Simulation summary

- Si-terminated HfSi(210) slab with SiClCH3 adsorbed (bulk axes b < c < a): RPBE//rev-vdW-DF2 (remark: the same calculation in rev-vdW-DF2 missed its lab check; some starts fell apart, so it may be short-lived) reaction energy of formation from gaseous CH4, SiH4, HCl and H2 -0.75 eV
- Ir(111) surface with a 1/4 ML (2×2) oxygen overlayer in fcc hollow sites, C atom (in C3H5O; bonded to 3 H and C) of reacted EtCOOH (split into C3H5O (on Ir and O) and OH (on Ir)), at a coverage of 0.98/nm²: PBEsol ΔSCF on r2SCAN+rVV10 geometries (remark: not checked against measurements; other products may be lower; the hole is probably overscreened in this small cell) C 1s binding energy plus adsorbate-free surface work function, minus the 1s binding energy of C bonded to 3 H and C in gaseous propionic acid -0.81 eV
- amorphous SiO2 with 4.1 OH per nm², reaction O-SiH2(NEt2)* → O-SiH3* + EtN=CHMe (β-hydride elimination; following O-H* + SiH2(NEt2)2 → O-SiH2(NEt2)* + HNEt2; the grafted Si is bonded to one O of the surface), 1.45 nm² cell: ωB97M-V//r2SCAN+rVV10 (remark: not checked against measurements; one patch of a glass that a learned potential made) activation energy 2.92 eV, reverse barrier height with respect to the products in their adsorbed state 1.55 eV
- gas-phase EI fragmentation pathway HfCl4(CO) + e⁻ → HfCl3(CO) + Cl⁺ + 2e⁻: PBE0-D3(BJ)//ωB97X-D3(BJ) (remark: not checked against measurements) thermodynamic energy threshold E_thr at 0 K 17.44 eV
- monoclinic HfO2 (P21/c), interstitial O, charge 0, on the O site with 3 Hf at 2.04 to 2.14 Å, atom: O with 1 O at 1.49 Å and 3 Hf at 2.18 to 2.46 Å, part of the defect: r2SCAN meta-GGA ground-state q_Bader(O) -0.71 e
- F-43m InP containing 6.1×10²⁰ cm⁻³ of Te_P defects (3.12% of P sites), neutral dopant repeated periodically, cell clamped at the dopant-free r2SCAN+rVV10 lattice, SO coupling ignored: r2SCAN meta-GGA (remark: the same calculation in HSE06 missed its lab check) theoretical band gap change of the undoped host at the same electron concentration in a jellium background -0.010 eV
- bare NiSi(010), in the setting Pnma, whose b is the shortest axis, surface Ni atom (bonded to 5 Si, and to Zr of the adsorbate; 1.3 Å below the adsorbate-free surface's top heavy atom) beside intact adsorbed ZrCl4, coverage 0.89 per nm²: RPBE ΔSCF on r2SCAN+rVV10 geometries (remark: its lab check passed, but had no case like this; the thin slab distorts; the surface is metastable, as it has a lower form; a bond of the surface opens) E_B(Ni 2p3/2) − E_B(substrate Ni 2p3/2) -0.46 eV
- pair of neutral H and Nb atoms in vacuum, lowest electronic state found, relative to the separated-atom limit: scalar-relativistic Hartree-Fock (remark: not checked against measurements) potential energy of interaction with the atoms 1.2 Å apart 2.612 eV, potential energy of interaction with the atoms 1.3 Å apart 0.888 eV, potential energy of interaction with the atoms 1.4 Å apart -0.266 eV
- substrate-free ZrO2 film 8 cation layers thick, cut parallel to the (110) plane of the cubic Fm-3m crystal, double-sided H2O adsorption, 2 per side per 36 Å² cell: r2SCAN+rVV10 (remark: not checked against measurements; the film left that phase as it relaxed, and what it became depends on the search; sensitive to the arrangement of H; the k-mesh can miss a band edge) E_vac − E_VBM averaged over both surfaces 6.19 eV, E_vac − E_CBM averaged over both faces 1.69 eV, theoretical bandgap (counting any surface states) 4.49 eV
- product complex of the gas-phase silylation Ta(N(CH3)2)5 + SiH4 → Ta(N(CH3)2)4(SiH3) + HN(CH3)2, multiplicity = 1: ωB97M-V//ωB97X-D3(BJ) (remark: not checked against measurements) enthalpy minus the summed enthalpies of the isolated reactants, all at 298 K 16.2 kJ mol⁻¹
- ZB InP, Mn dopant on an In site, charge state -1, 5 unpaired electrons, free-carrier scattering neglected, defect concentration 1 × 10²⁰ cm⁻³: PBEsol (partly with r2SCAN force constants) + T-matrix and Boltzmann transport (remark: the same calculation in r2SCAN missed its lab check on dopants that give free carriers; the defect's scattering is probably a little low; leaves out scattering by the defect's spin or reorientation; the change in the bonds probably reaches beyond the atoms calculated) loss of lattice thermal conductivity (LTC) at 300 K 44 %, extra thermal resistivity at T = 300 K 15 m K/kW
- CH3C(C)CH* dissociation into CH3CC* and CH* on the Al/Sc-terminated Al3Sc(111) surface: optB88-vdW//rev-vdW-DF2 (remark: the same calculation in rev-vdW-DF2 missed its lab check) E_a from the adsorbed reactant 1.22 eV
- low-density a-InGaZnO4 model with ρ = 4.75 g·cm⁻³, O atom (bonded to 1 In, 1 Ga and 1 Zn; to 2 Ga and 1 Zn without the defect; 2.97 Å from the defect) at interstitial H (charge -1; as a hydroxyl; nearest metals Ga at 2.4 Å, Zn at 2.6 Å, In at 2.6 Å, Ga at 3.0 Å and Ga at 3.1 Å): r2SCAN meta-GGA (remark: such values missed their lab check; a learned potential made the glass; metals trap two of the electrons, and in HSE06 such forms are almost never as stable as charge +1; includes a lasting rearrangement of the glass) ¹⁷O quadrupolar coupling constant C_Q 4.32 MHz, electric field gradient asymmetry parameter 0.82
- Sn3AuBa (I4mm), geometry optimized at the r²SCAN level: HSE06 + Boltzmann transport with a constant mean free path (remark: the same calculation in r2SCAN missed its lab check; so anisotropic that a polycrystal's value can lie far from the mean) initial slope dρ_H/dB of the ordinary Hall resistivity for B ∥ a at 295 K (negative if electron-like) 15.1 ×10⁻¹⁰ m³/C, low-field ordinary Hall coeff. (295 K, B ∥ c, n-type negative) 8.56 ×10⁻¹⁰ m³/C, ordinary R_H at 295 K (low-field limit, directional average, negative if electron-like) 12.9 ×10⁻¹⁰ m³/C
- gas-phase abstraction CuI + H → Cu + HI: PBE0-D3(BJ)//ωB97X-D3(BJ) (remark: the same calculation in ωB97M-V missed its lab check on transition metals' reaction enthalpies) heat of reaction ΔH at 298 K -24.4 kJ mol⁻¹
- S-adsorbed Cu(111) (θ = 18.2 S/nm², initially adsorbate-free surface), reaction H2S(g) → S(surface) + H2(g), lateral cell area of 0.66 nm²: r2SCAN+rVV10 (remark: this method missed its lab check; a rebuilt layer, which a real surface needn't reach) integral reaction energy at this coverage, averaged from zero coverage -0.69 eV
- clean (110) facet of W, reaction [C2H3O2]* + Hf(MeCp)2Me(OMe) → Me* + [C2H3O2]Hf(MeCp)2(OMe)* (Hf(MeCp)2Me(OMe) = methoxo(methyl)bis(methylcyclopentadienyl)hafnium) at a full inhibitor layer of acetic acid (bound by AcOH → C2H3O2* + ½ H2; 7.4 per nm²), lateral cell area: 1.48 nm²: rev-vdW-DF2//r2SCAN+rVV10 (remark: not checked against measurements; from a constrained structure, not a true saddle; its electronic state is in doubt) activation energy E_a referenced to the adsorbed state 7.26 eV
- 2H-MoSe2, Y dopant on a Mo site, each chemical potential set to the energy per atom of the pure element: HSE06 hybrid DFT (remark: a hybrid suits this metal reservoir poorly; not checked against measurements) defect formation energy E^f for a mid-gap Fermi level -0.08 eV, stable charge state q at midgap E_F -1 e, defect formation energy of the 0 charge state for E_F at the valence band edge 0.33 eV, defect formation energy of the -1 charge state for E_F at the valence band edge 0.63 eV, defect formation energy of the -2 charge state for E_F at the valence band edge 1.39 eV, defect formation energy of the -3 charge state for E_F at the valence band edge 2.76 eV
- Li interstitial in a-SiOCN with 11% H, defect charge 0, ensemble average over cells: HSE06 on r2SCAN geometries (remark: not checked against measurements; the glass is a bond-switching model; charge or spin leaves the guest in some cells) effective migration barrier over 10 Å, measured from the lowest site 1.32 eV
- thermal ALD cycle MoOCl4 / purge / CH3CH(CH3)OH / purge for Mo on Mo(110), doses: 10 Pa for 2 s then 100 Pa for 10 s, with 5 s purges: a mean-field microkinetic model on rev-vdW-DF2 (worse than guessing on published processes) (remark: this model missed its lab check; saturation is unsure, as dense layers rebuild the surface; no growth of Mo, with solid MoCl2 favoured; that may be false, as this functional puts deposition too far uphill; not yet steady) net GPC (Mo, 100 °C) 0.00 atoms/nm²
- TiN (100), bare, reaction BuCN → C5H8N* + H* (by C-H scission, with the H going to the surface's N; BuCN = pentanenitrile), lateral cell area: 1.16 nm²: RPBE//r2SCAN+rVV10 (remark: r2SCAN+rVV10 missed its lab check on barriers) activation energy E_a referenced to the adsorbed state 1.24 eV, apparent activation energy relative to the separated reactants 1.28 eV
- gas-phase dissociative ionization e⁻ + GaMe(NEt2) → Ga(NEt2) + CH3⁺ + 2 e⁻: B2GP-PLYP-D3(BJ)//ωB97X-D3(BJ) (remark: not checked against measurements) thermodynamic energy threshold E_thr at 0 K 10.83 eV
- amorphous indium-zinc oxide (1:1 In:Zn), Zn atom (bonded to 4 O at 1.91 to 2.10 Å), defect-free, melt-quenched sample 4: LAK on r2SCAN geometries (remark: such values missed their lab check; a learned potential made the glass) QCC C_Q for Zn-67 27.7 MHz
- gaseous Zr(NMe2)4, name: tetrakis(dimethylamido)zirconium (TDMAZ): binary-encounter-Bethe (BEB) theory on Hartree-Fock orbitals with an ωB97M-V threshold (remark: not checked against measurements; Hartree-Fock's electronic state may differ from DFT's) rate coefficient for ionization by electron impact (Maxwell–Boltzmann distribution, k_BT_e = 2 eV) 1.6e-15 m³/s, rate coefficient for ionization by electron impact (Maxwell–Boltzmann distribution, k_BT_e = 3 eV) 9.4e-15 m³/s, rate coefficient for ionization by electron impact (Maxwell–Boltzmann distribution, k_BT_e = 5 eV) 5.1e-14 m³/s, rate coefficient for ionization by electron impact (Maxwell–Boltzmann distribution, k_BT_e = 10 eV) 2.5e-13 m³/s